Computed values

We ran scalar-relativistic LDA on an isolated neutral Na–Sb atom pair (lowest state found, referenced to the free atoms) (remark: not checked against measurements) and found that its interaction energy (1.1 Å apart) is 60.74 eV, its interaction energy (1.2 Å apart) is 39.56 eV, its interaction energy (1.3 Å apart) is 26.40 eV, its interaction energy (1.4 Å apart) is 18.03 eV, its interaction energy (1.5 Å apart) is 12.54 eV and its interaction energy (1.6 Å apart) is 8.854 eV.
We ran r2SCAN+rVV10 on ClF3 adsorbed on the bare (0001) facet of Co (coverage 1.19 per nm², reacted: split into Cl (on Co) and 3 × F (on Co), 3 Cl-F bonds opened) and found that its net Bader charge on the adsorbate's original atoms is -2.65 e, its work function change on adsorption is 0.34 eV and its magnitude of the adsorbate's Hirshfeld spin moment is 0.43 μB.
When the reaction Mo(acac)* + O* → Mo* + CH3C(O)2CHC(CH3)O* on Mo(110) (acac: acetylacetonate) is calculated with r2SCAN+rVV10//rev-vdW-DF2 (remark: this method puts whole depositions too far uphill), the reaction energy (each species adsorbed separately) is 1.12 eV.
When an ordered monolayer of the thiol C11H25NS (R-SH → RS* + H*, R = 11-aminoundecyl, H* on a surface anion) on bare (0001) surface of α-Al2O3 (3.41 molecules/nm², 2 per cell) is calculated with r2SCAN+rVV10 on rev-vdW-DF2 geometries (remark: not checked against measurements), the reaction energy per molecule (from the uncoated surface and the gas, negative if favourable) is -2.44 eV.
When CH3NCH* + O* → CH3NC* + OH* on Cu(111) is calculated with harmonic transition-state theory on rev-vdW-DF2 (remark: this method missed its lab check on barriers), the log10 of the forward rate constant in s⁻¹ (200 °C, per site at unit coverages) is 8.1, the log10 of the forward rate constant in s⁻¹ (300 °C, per site at unit coverages) is 9.1, the log10 of the forward rate constant in s⁻¹ (400 °C, per site at unit coverages) is 9.8 and the log10 of the backward rate constant in s⁻¹ (300 °C, per site at unit coverages) is 3.1.
When planar-constrained hexagonal h-Al0.75Sc0.25N with 8.33% of the cations replaced by La (film constrained in plane to the (0001) net of the wurtzite phase, equibiaxial strain 0%, alloy modeled by one Al32Sc12La4N48 SQS) is calculated with DFT-LDA (remark: not checked against measurements), the energy relative to the wurtzite film is 300.0 meV per formula unit.
When a shorted capacitor of polar (Pca21) Hf0.5Zr0.5O2 (001) between W(110) electrodes (8 cation planes thick, ordered alloy, bcc W strained to fit the film, abrupt single-domain model, polarization counted from cubic fluorite, with 1/2 O added for each outermost cation at its top interface, polarized away from the top interface) is calculated with r2SCAN+rVV10 (remark: not checked against measurements), the shift of the top interface's electron barrier from the stoichiometric interface's is 0.08 eV.
When an isolated neutral He–Ge atom pair (state: lowest found, ratio: interaction energy / unscreened nuclear repulsion energy) is calculated with scalar-relativistic r2SCAN (remark: not checked against measurements), the screening function (0.3 Å apart) is 0.175, the screening function (0.35 Å apart) is 0.140, the screening function (0.4 Å apart) is 0.115, the screening function (0.45 Å apart) is 0.0966, the screening function (0.5 Å apart) is 0.0817 and the screening function (0.6 Å apart) is 0.0585.